Q: What does DFT (PBEsol) give for the (001) surface plane of Pt6NiZn2 (Fmmm, no. 69) (slab thickness = 11.7 Å)?
A: The electron work function is 5.36 eV.

Task: estimate the N12 result for the (10-10) surface plane of MoPd5 (P-62m, no. 189) (slab thickness = 16.5 Å).
Answer: electron work function 4.48 eV

Q: What does DFT (PBEsol) give for the (100) surface of MnCo5Zn2 (I4/mmm) (8.0 Å film)?
A: The electron work function is 4.91 eV.

Q: What does optB86b-vdW give for a (100) slab of Ti2WB2 (approximately 9 Å thick, indexed in the unit cell of the ordered structure)?
A: The electron work function is 4.08 eV.

Task: estimate the WC result for a 2D form of Ge3S2Se4 (remark: doubtful: the result may owe much to the strain of another method's geometry).
Answer: electron work function 5.57 eV

Q: What does hybrid DFT (HSE06) give for the (001) surface plane of TaNbWMo3 (P21/m, no. 11) (slab thickness = 8.5 Å)?
A: The electron work function is 4.08 eV.

Task: estimate the hybrid DFT (HSE06) result for the (100) surface of BaIr2In5 (Immm) (10.9 Å film).
Answer: electron work function 3.79 eV

Q: What does DFT (PBEsol) give for the (001) surface plane of YWN2 (Pnma, no. 62) (slab thickness = 10.4 Å)?
A: The electron work function is 4.37 eV.

Task: estimate the hybrid DFT (HSE06) result for the (010) surface of V4Pd (Fmmm) (8.5 Å film).
Answer: electron work function 4.80 eV

Q: What does DFT (PBEsol) give for the (11-20) surface plane of Sc2AsTe (P63/mmc, no. 194) (slab thickness = 5.9 Å)?
A: The electron work function is 3.81 eV.

Q: What does hybrid DFT (HSE06) give for the (10-10) surface plane of HfPtGe (P-62m, no. 189) (slab thickness = 5.8 Å)?
A: The electron work function is 3.99 eV.

Q: What does TM give for the (10-11) surface plane of RhPt2Al4 (R-3m, no. 166) (slab thickness = 10.8 Å)?
A: The electron work function is 4.04 eV.